Q: What does PET-OMAD-S (machine-learned potential) give for neutral indium on the rhodium site (InRh) in tetragonal In1 Rh2 Zr2 (P4/mbm, no. 127) (relative to the pure elements, supercell of 30 atoms)?
A: The formation energy is 1.28 eV.

Q: What does DFT-LDA give for a neutral Hf vacancy in HfTiSb (P4/nmm) (24-atom cell, from the pure elements) (remark: doubtful: it includes the strain energy of another functional's geometry)?
A: The formation energy is 2.06 eV.

Task: estimate the DFT-LDA result for a neutral oxygen vacancy (VO) (4-fold site) in orthorhombic Bi1 Fe1 O4 (Cmmm, no. 65) (relative to the pure elements, supercell of 24 atoms) (remark: doubtful: it includes the strain energy of another functional's geometry).
Answer: formation energy 0.69 eV

Task: estimate the MACE-MPA-0 (machine-learned potential) result for a neutral magnesium vacancy (VMg) in orthorhombic Ca1 Mg2 Mn1 Se4 (Fmmm, no. 69) (relative to the pure elements, supercell of 32 atoms).
Answer: formation energy 1.94 eV

Q: What does MACE-MPA-0+D3(BJ) (machine-learned potential) give for neutral titanium on the hafnium site (TiHf) in monoclinic Hf1 S2 Se2 Ti1 (C2/m, no. 12) (relative to the pure elements, supercell of 36 atoms)?
A: The formation energy is 0.88 eV.

Q: What does r2SCAN meta-GGA give for neutral boron in an interstitial position (B(i)) in hexagonal Ba1 Cu1 Pt1 (P-6m2, no. 187) (relative to the pure elements, supercell of 24 atoms)?
A: The formation energy is 1.20 eV.

Q: What does HSE06 hybrid DFT give for a neutral zirconium vacancy (VZr) (14-fold site) in hexagonal In1 Zr2 (P63/mmc, no. 194) (36-atom supercell, Zr-rich conditions) (remark: doubtful: it includes the strain energy of another functional's geometry)?
A: The formation energy is 1.78 eV.

Task: estimate the optB88-vdW result for a neutral Ti vacancy (site 4 of 5) in Ti5Al11 (P4mm) (32-atom cell, Ti-rich) (remark: doubtful: it includes the strain energy of another functional's geometry).
Answer: formation energy 1.68 eV

Task: estimate the N12 result for a neutral oxygen vacancy (VO) (5-fold site) in cubic Nb1 O8 Sr6 (Fm-3m, no. 225) (relative to the pure elements, supercell of 30 atoms).
Answer: formation energy 6.06 eV

Q: What does r2SCAN meta-GGA give for a neutral magnesium vacancy (VMg) in orthorhombic Ba1 Mg2 Mn1 Se4 (Cmcm, no. 63) (relative to the pure elements, supercell of 32 atoms)?
A: The formation energy is 4.01 eV.

Q: What does r2SCAN meta-GGA give for a neutral La vacancy in La2MnPt3As4 (P-4m2) (30-atom cell, from the pure elements) (remark: not the ground state; doubtful: it includes the strain energy of another functional's geometry)?
A: The formation energy is 3.68 eV.

Q: What does DFT (PBEsol) give for a neutral O interstitial in SrScPd2Al (I-4m2) (25-atom cell, from the pure elements)?
A: The formation energy is -3.69 eV.

Task: estimate the mBEEF result for neutral interstitial yttrium (Y(i)) in tetragonal Bi1 Pd12 Y3 (P4/mmm, no. 123) (relative to the pure elements, supercell of 32 atoms) (remark: doubtful: it includes the strain energy of another functional's geometry).
Answer: formation energy 3.91 eV

Q: What does MACE-MPA-0 (machine-learned potential) give for a neutral titanium vacancy (VTi) in rhombohedral C5 Hf2 Nb1 Ti2 (R-3m, no. 166) (relative to the pure elements, supercell of 40 atoms)?
A: The formation energy is 7.37 eV.

Q: What does r2SCAN meta-GGA give for a neutral Sb vacancy (next to 2 Al and 2 In) in In3Al2AsSb4 (C2) (30-atom cell, from the pure elements)?
A: The formation energy is 3.26 eV.

Q: What does MACE-MPA-0 (machine-learned potential) give for a neutral Te interstitial in trigonal Te (P3121) (27-atom cell, from the pure elements) (remark: doubtful: it relaxed to a cell whose proportions differ from the given one's by over 8%)?
A: The formation energy is 1.88 eV.

Task: estimate the r2SCAN+rVV10 result for a neutral niobium vacancy (VNb) in trigonal Hf1 Nb1 Te4 (P-3m1, no. 164) (relative to the pure elements, supercell of 24 atoms) (remark: doubtful: it includes the strain energy of another functional's geometry).
Answer: formation energy 2.44 eV

Q: What does r2SCAN meta-GGA give for a neutral iridium vacancy (VIr) in orthorhombic Al1 Ir1 Ni1 Y2 (Imm2, no. 44) (relative to the pure elements, supercell of 30 atoms)?
A: The formation energy is 2.71 eV.

Q: What does r2SCAN+D3(BJ) give for a neutral palladium vacancy (VPd) in rhombohedral Ga4 Pd1 Rh2 Y1 (R-3m, no. 166) (relative to the pure elements, supercell of 32 atoms)?
A: The formation energy is 1.06 eV.

Q: What does DFT-LDA give for neutral aluminum on the indium site (AlIn) (site 1 of 2) in monoclinic Al3 Ga2 In2 N7 (Cm, no. 8) (relative to the pure elements, supercell of 28 atoms) (remark: doubtful: it includes the strain energy of another functional's geometry)?
A: The formation energy is -2.96 eV.

Q: What does DFT (PBEsol) give for a neutral calcium vacancy (VCa) (14-fold site) in triclinic Ca3 Ga3 Ni2 (P-1, no. 2) (relative to the pure elements, supercell of 32 atoms)?
A: The formation energy is 2.33 eV.

Q: What does HSE06 hybrid DFT give for a neutral Ba vacancy (6-fold site) in Ba4NiO6 (R-3c) (44-atom cell, from the pure elements) (remark: doubtful: it includes the strain energy of another functional's geometry)?
A: The formation energy is 7.50 eV.

Task: estimate the HSE06 hybrid DFT result for a neutral Sc vacancy in ScCu6O8 (Fm-3m) (60-atom cell, from the pure elements) (remark: doubtful: it includes the strain energy of another functional's geometry).
Answer: formation energy 12.15 eV

Task: estimate the PET-MAD-S 1.6 (machine-learned potential) result for neutral gallium on the platinum site (GaPt) in tetragonal Ga1 La1 N1 Pt1 (P4/nmm, no. 129) (relative to the pure elements, supercell of 32 atoms).
Answer: formation energy 1.10 eV